Calculated properties

pristine Cu(111), reaction C12H28NSi* + H2O → SiMe2(nOct)(NMe2) + OH* at a full inhibitor layer of (dimethylamino)dimethyl(octyl)silane (bound by SiMe2(nOct)(NMe2) → SiC12H28N* + ½ H2; 1.3 per nm²), 1.48 nm² cell, gas at 10 Pa by transition-state theory on r2SCAN+rVV10 (remark: this method missed its lab check on layers' densities and losses; crowded by its periodic images) => Arrhenius activation energy referenced to the adsorbed state at 250 °C 0.90 eV, log10(ν / s⁻¹) of the reaction out of the adsorbed state at 250 °C 11.2, log10[k(250 °C)/s⁻¹] for the adsorbed precursor state reacting 2.5, log10 of the backward rate constant (s⁻¹) at 250 °C 0.0, log10 of the reactive sticking coefficient at 250 °C -9.1
bare TiN(100) slab, reaction TiI4 → TiI3* + I* at a full inhibitor layer of butanethiol (bound by BuSH → C4H9S* + ½ H2; 5.6 per nm²), 1.78 nm² cell, gas at 10 Pa by transition-state theory on optB88-vdW//r2SCAN+rVV10 (remark: not checked against measurements; from a constrained structure, not a true saddle; its electronic state is in doubt; the inhibitors move aside, over an unknown barrier; the reference layer relaxed to a lower form; with estimated vibrations) => Arrhenius activation energy referenced to the adsorbed state at 400 °C 3.64 eV, log10[k(400 °C)/s⁻¹] for the adsorbed precursor state reacting -15.0, log10 of the reactive sticking coefficient at 400 °C -29.1
Cu2O(100) slab with 5.6 bridge-bonded OH per nm² (native Cu oxide model), reaction Ru(EtCp)2 → C14H17Ru* + H* (by C-H scission, and then H2O leaves to the gas; Ru(EtCp)2 = bis(ethylcyclopentadienyl)ruthenium) at a full inhibitor layer of 3-hexyne (bound by hexyne + H* → C6H11*; 2.8 per nm²), less one molecule per cell,, 1.43 nm² cell, gas at 10 Pa by transition-state theory on rev-vdW-DF2//r2SCAN+rVV10 (remark: not checked against measurements; with estimated vibrations) => Arrhenius activation energy referenced to the adsorbed state at 250 °C 1.41 eV, log10[k(250 °C)/s⁻¹] for the adsorbed precursor state reacting -0.2, log10 of the backward rate constant (s⁻¹) at 250 °C 12.5, log10 of the reactive sticking coefficient at 250 °C -10.5
pristine W(110), reaction Hf(NMe2)4 → C8H23HfN4* + H* (by C-H scission; Hf(NMe2)4 = tetrakis(dimethylamido)hafnium) at a full inhibitor layer of phenol (bound by phenol → C6H5O* + ½ H2; 2.7 per nm²), 1.48 nm² cell, gas at 10 Pa by transition-state theory on rev-vdW-DF2//r2SCAN+rVV10 (remark: not checked against measurements; with estimated vibrations) => Arrhenius activation energy referenced to the adsorbed state at 250 °C 0.68 eV, log10[k(250 °C)/s⁻¹] for the adsorbed precursor state reacting 2.0, log10 of the reactive sticking coefficient at 250 °C -10.0
amorphous SiO2 with 4.1 OH per 100 Å² of surface, reaction C4H11O2Si* + H2 → C4H12O2Si + H* at a full inhibitor layer of butyltrihydroxysilane (bound by Si(nBu)(OH)3 + H* → SiC4H11O2* + H2O; 2.8 per nm²), 1.45 nm² cell, gas at 10 Pa by transition-state theory on r2SCAN+rVV10 (remark: this method missed its lab check on layers' densities and losses; one patch of a glass that a learned potential made; the slab has a lower form) => Arrhenius activation energy referenced to the adsorbed state at 250 °C 2.61 eV, log10(ν / s⁻¹) of the reaction out of the adsorbed state at 250 °C 10.3, log10[k(250 °C)/s⁻¹] for the adsorbed precursor state reacting -14.8, log10 of the backward rate constant (s⁻¹) at 250 °C -3.3, Ea for desorption of the gaseous product (Arrhenius, 250 °C) 1.26 eV, log10 of the pre-exponential of the product desorption step in s⁻¹ at 250 °C 19.5
Ru(0001), with a full layer of H in fcc hollows, reaction Hf(NMe2)4 → HfC8H24N4(H)* (in which its N bonds to the surface's H, with what it took from the surface in brackets; Hf(NMe2)4 = tetrakis(dimethylamido)hafnium), 1.01 nm² cell, gas at 10 Pa by transition-state theory on rev-vdW-DF2//r2SCAN+rVV10 (remark: this method missed its lab check on sticking probabilities; another reaction may be faster) => Arrhenius activation energy referenced to the adsorbed state at 250 °C 0.54 eV, log10[k(250 °C)/s⁻¹] for the adsorbed precursor state reacting 8.7, log10 of the backward rate constant (s⁻¹) at 250 °C 7.3, log10 of the gross forward rate per site in s⁻¹ at 250 °C, not corrected for the reverse reaction 0.5
amorphous HfO2 with 6.7 OH per 100 Å² of surface, reaction [C3H7O]* + HfCl4 → Cl* + [C3H7O]HfCl3 at a full inhibitor layer of isopropanol (bound by iPrOH + OH* → C3H7O* + H2O; 5.0 per nm²), 1.19 nm² cell, gas at 10 Pa by transition-state theory on HSE06-D3(BJ)//r2SCAN+rVV10 (remark: not checked against measurements; from a constrained structure, not a true saddle; one patch of a glass that a learned potential made; other bonds change too; the top may be a constrained point on the way into the layer; with estimated vibrations) => Arrhenius activation energy referenced to the adsorbed state at 250 °C 0.85 eV, log10[k(250 °C)/s⁻¹] for the adsorbed precursor state reacting 3.4, log10 of the backward rate constant (s⁻¹) at 250 °C 2.5, log10 of the reactive sticking coefficient at 250 °C -8.6
amorphous Al2O3 with 7.2 OH per 100 Å² of surface, reaction O-H* + Hf(NMe2)4 → O-Hf(NMe2)3* + HNMe2 (Hf(NMe2)4 = tetrakis(dimethylamido)hafnium) at a full inhibitor layer of bis(dimethylamino)dimethylsilane (bound by SiMe2(NMe2)2 + H* → SiC4H12N* + C2H7N; 1.8 per nm²), 1.11 nm² cell, gas at 10 Pa by transition-state theory on r2SCAN+rVV10 (remark: not checked against measurements; from a constrained structure, not a true saddle; one patch of a glass that a learned potential made; the slab has a lower form; the top may be a constrained point on the way into the layer; with estimated vibrations) => Arrhenius activation energy referenced to the adsorbed state at 250 °C 0.37 eV, log10[k(250 °C)/s⁻¹] for the adsorbed precursor state reacting 4.6, log10 of the backward rate constant (s⁻¹) at 250 °C 4.3, log10 of the reactive sticking coefficient at 250 °C -9.4
Mo(110) with a (2×1) array of threefold-coordinated O adatoms at a coverage of 0.5 ML, reaction [C4H9S]* + MoO2Cl2 → Cl* + [C4H9S]MoO2Cl at a full inhibitor layer of butanethiol (bound by BuSH → C4H9S* + ½ H2; 5.0 per nm²), less one molecule per cell,, 1.82 nm² cell, gas at 10 Pa by transition-state theory on optB88-vdW//r2SCAN+rVV10 (remark: not checked against measurements; from a constrained structure, not a true saddle; the products lie above the transition state; the reference layer relaxed to a lower form; the top may be a constrained point on the way into the layer; with estimated vibrations) => Arrhenius activation energy referenced to the adsorbed state at 400 °C 0.18 eV, log10[k(400 °C)/s⁻¹] for the adsorbed precursor state reacting 10.5, log10 of the backward rate constant (s⁻¹) at 400 °C 11.4, log10 of the reactive sticking coefficient at 400 °C -5.8
hydroxylated (-111) surface of monoclinic ZrO2, with 4.5 bridging OH groups per nm², reaction O-H* + HfCl4 → O-HfCl3* + HCl at a full inhibitor layer of acetic acid (bound by AcOH + OH* → C2H3O2* + H2O; 4.5 per nm²), less one molecule per cell,, 1.33 nm² cell, gas at 10 Pa by transition-state theory on r2SCAN+rVV10 (remark: not checked against measurements; with estimated vibrations) => Arrhenius activation energy referenced to the adsorbed state at 250 °C 0.70 eV, log10(ν / s⁻¹) of the reaction out of the adsorbed state at 250 °C 13.1, log10[k(250 °C)/s⁻¹] for the adsorbed precursor state reacting 6.3, log10 of the backward rate constant (s⁻¹) at 250 °C 10.8, Ea for desorption of the gaseous product (Arrhenius, 250 °C) 0.64 eV, log10 of the pre-exponential of the product desorption step in s⁻¹ at 250 °C 15.2
amorphous Si3N4 with 4.3 NH2 and 4.3 NH per nm², carrying the product of N-H* + Ru(acac)3 → N-Ru(acac)2* + Hacac, reaction Ru(acac)2* + H2 → RuH(acac)* + Hacac, 2.33 nm² cell, gas at 10 Pa by transition-state theory on r2SCAN+rVV10 (remark: not checked against measurements; a higher saddle may lie on the way; an approximate top, which may be no true saddle; its edge-sharing tetrahedra may be unusually reactive; one patch of a glass that a learned potential made; the slab has a lower form) => Arrhenius activation energy referenced to the adsorbed state at 250 °C 1.17 eV, log10(ν / s⁻¹) of the reaction out of the adsorbed state at 250 °C 10.1, log10[k(250 °C)/s⁻¹] for the adsorbed precursor state reacting -1.2, log10 of the backward rate constant (s⁻¹) at 250 °C 8.7, log10 of the reactive sticking coefficient at 250 °C -15.8
model ruthenium native oxide, disordered RuO2 on Ru(0001), OH density 3.8 per nm², reaction HfCl4 → HfCl3* + Cl* at a full inhibitor layer of 3-hexyne (bound by hexyne → C6H10*; 0.6 per nm²), 1.57 nm² cell, gas at 10 Pa by transition-state theory on rev-vdW-DF2//r2SCAN+rVV10 (remark: not checked against measurements; its electronic state is in doubt; one patch of a glass that a learned potential made; with estimated vibrations) => Arrhenius activation energy referenced to the adsorbed state at 250 °C 0.36 eV, log10[k(250 °C)/s⁻¹] for the adsorbed precursor state reacting 9.6, log10 of the backward rate constant (s⁻¹) at 250 °C 12.6, log10 of the gross forward rate per site in s⁻¹ at 250 °C, not corrected for the reverse reaction 4.1
Si0.5Ge0.5(100) with OH on each dimer's Si and H on its Ge, on alternate sides of the row, reaction Ge-H* + Ru(tmm)(CO)3 → Ge-Ru(CO)3(tmm·H)* (Ru(tmm)(CO)3 = tricarbonyl(trimethylenemethane)ruthenium), 1.22 nm² cell, gas at 10 Pa by transition-state theory on rev-vdW-DF2//r2SCAN+rVV10 (remark: this method missed its lab check on sticking probabilities; one random arrangement of the alloy) => Arrhenius activation energy referenced to the adsorbed state at 250 °C 1.58 eV, log10[k(250 °C)/s⁻¹] for the adsorbed precursor state reacting -2.4, log10 of the backward rate constant (s⁻¹) at 250 °C -3.9, log10 of the reactive sticking coefficient at 250 °C -15.7
a-MoO3 surface (4.1 OH nm⁻²) representing the native oxide of molybdenum, reaction Ru(EtCp)2 → C14H17Ru* + H* (by C-H scission; Ru(EtCp)2 = bis(ethylcyclopentadienyl)ruthenium) at a full inhibitor layer of (dimethylamino)trimethylsilane (bound by SiMe3(NMe2) + H* → SiC3H9* + C2H7N; 2.7 per nm²), less one molecule per cell,, 1.46 nm² cell, gas at 10 Pa by transition-state theory on optB88-vdW//r2SCAN+rVV10 (remark: not checked against measurements; a lower path may exist; a surface atom is drawn up, over an unknown barrier; from a constrained structure, not a true saddle; one patch of a glass that a learned potential made; with estimated vibrations) => Arrhenius activation energy referenced to the adsorbed state at 250 °C 1.35 eV, log10[k(250 °C)/s⁻¹] for the adsorbed precursor state reacting 0.5, log10 of the backward rate constant (s⁻¹) at 250 °C 10.9, log10 of the gross forward rate per site in s⁻¹ at 250 °C, not corrected for the reverse reaction -0.2